* beta-tungsten: r2SCAN meta-GGA density of states within about 0.4 eV of the Fermi level 0.381 states/eV per atom